Calculated properties

| Formula | Symmetry | Theory | Effective LO phonon energy ħω_LO [meV] |
|---|---|---|---|
| ZnTe6O13 | R-3, rhombohedral | DFT-r2SCAN | 53 |
| InP | P42/mnm, tetragonal | r2SCAN+rVV10 and r2SCAN | 42 |
| BeSiAsP | I212121, orthorhombic | DFT-r2SCAN | 60 |
| chalcopyrite LiInSe2 | I-42d | r2SCAN+rVV10 and r2SCAN | 29 |
| La2OS2 | Pnma, orthorhombic | DFT-r2SCAN | 41 |
| BaLaCuSeS2 | Cmcm, orthorhombic | r2SCAN+rVV10 and r2SCAN | 27 |
| Sm2Mo3O12 | C2/c | DFT-r2SCAN | 57 |
| Sb2S3 | P-1, triclinic | r2SCAN+rVV10 and r2SCAN | 30 |
| Bi2ZnPdO6 | R3, rhombohedral | DFT-r2SCAN | 42 |
| KVOF4 | P21/c, monoclinic | DFT-r2SCAN | 33 |
| sulvanite Cu3NbS4 | P-43m | DFT-r2SCAN | 52 |